First-principles data

Calculations on the FeCoNi₂ (11-20) surface (P-3m1) (6.2 Å film) with HSE (remark: doubtful: the run may have ended in a false, metastable or unconverged electronic or spin state) yield a work function Φ of 3.8 eV.
With HSE, we obtain for the Y₃NiIn₂Ga₃ (10-10) surface (P-62m) (18.4 Å film) a work function Φ of 3.6 eV.
Calculations on a (10-10) film of Mg₃Y₃Ir₂Au (about 13 Å thick (on the ordered crystal's own axes), with Sc for the outermost Y) with GGA-PBEsol yield a work function Φ of 3.3 eV.
With r²SCAN, we obtain for the (10-10) surface of HfNiAuAl (P-3m1) (3.7 Å film) a work function Φ of 3.9 eV.
Calculations on the MoIr₃Al₂ (101) surface (P4/mmm) (13.8 Å film) with HSE yield a work function Φ of 4.1 eV.
With r²SCAN, we obtain for the (110) surface of CaPtAl4 (Cmcm) (4.0 Å film) a work function Φ of 3.8 eV.
With SOGGA, we obtain for the YPtSn (10-10) surface (P-62m) (12.9 Å film) a work function Φ of 3.3 eV.
With r²SCAN, we obtain for the La₂NiAl₄Ge₂ (101) surface (I4/mmm) (4.1 Å film) a work function Φ of 3.4 eV.
With GGA-PBEsol, we obtain for the MgScZr₂ (110) surface (Pmm2) (10.3 Å film) a work function Φ of 3.9 eV.
Calculations on the BaPd₈P₂ (001) surface (C2/m) (15.0 Å film) with HSE yield a work function Φ of 4.7 eV.
With SCAN+rVV10, we obtain for the Ti₂TaGe₂ (100) surface (P4/mbm) (13.5 Å film) a work function Φ of 4.3 eV.
Calculations on the (110) surface of Zr3Pd5 (P4/mmm) (12.2 Å film) with HSE yield a work function Φ of 3.9 eV.
Calculations on the La₄Au₂Ag₃ (10-10) surface (P-3m1) (8.8 Å film) with r2SCAN+SOC yield a work function Φ of 3.0 eV.
With SOGGA, we obtain for the Fe₆ZrGe₄ (0001) surface (R-3m) (19.7 Å film) (remark: not the ground state) a work function Φ of 5.0 eV.
With optB88-vdW, we obtain for the Hf₆Zr₂N (111) surface (Fm-3m) (20.6 Å film) a work function Φ of 4.8 eV.
Calculations on the HfNi₂Si₂ (100) surface (I4/mmm) (3.7 Å film) with GGA-PBEsol yield a work function Φ of 4.5 eV.
Calculations on a (100) film of Mg₂Ir₃Zn₆ (about 9 Å thick (on the ordered crystal's own axes), with Ca for the outermost Mg) with GGA-PBEsol yield a work function Φ of 3.2 eV.
Calculations on the TiV₃C₂P₂ (11-20) surface (P3m1) (7.6 Å film) with GGA-PBEsol yield a work function Φ of 4.3 eV.
Calculations on the TiNbMo₂N₄ (11-20) surface (P-6m2) (4.3 Å film) with vdW-DF-cx yield a work function Φ of 3.5 eV.
Calculations on the Sc₅Fe (100) surface (C2/m) (20.4 Å film) with GGA-PBEsol yield a work function Φ of 3.1 eV.
Calculations on a sheet of SnReS₄ (Pmma) (1 layer) with DFT-LDA yield a work function Φ of 3.6 eV.
Calculations on a (100) film of Ca₂MgPt₂ (about 9 Å thick, with Ba for the outermost Ca) with r²SCAN yield a work function Φ of 2.2 eV.
Calculations on the Sc₆ZnAl₅ (010) surface (Cmmm) (21.2 Å film) with GGA-PBEsol yield a work function Φ of 3.9 eV.
With HSE, we obtain for the AgAl₇ (11-20) surface (R-3m) (7.2 Å film) a work function Φ of 4.0 eV.
Calculations on the Hf₃NbN₄ (11-20) surface (R-3m) (6.3 Å film) with r2SCAN+rVV10 yield a work function Φ of 3.4 eV.
With optB88-vdW, we obtain for the (100) surface of Ti2TaAl9 (C2/m) (20.5 Å film) a work function Φ of 4.3 eV.
With HISS+SOC, we obtain for the (110) surface of GaSnBi (I4mm) (12.2 Å film) a work function Φ of 4.1 eV.
With r²SCAN, we obtain for the (101) surface of WSi (P4/nmm) (11.0 Å film) a work function Φ of 4.8 eV.
With HSE, we obtain for the (001) surface of Ir5Al6 (Immm) (6.3 Å film) a work function Φ of 4.8 eV.
Calculations on the (101) surface of CuSn4 (P4/nbm) (4.3 Å film) with N12 yield a work function Φ of 4.0 eV.
With r²SCAN, we obtain for the (100) surface of V2WSi2 (P4/mbm) (16.1 Å film) a work function Φ of 4.7 eV.
Calculations on the Ti₅C₄O (001) surface (Immm) (15.2 Å film) with HSE yield a work function Φ of 3.5 eV.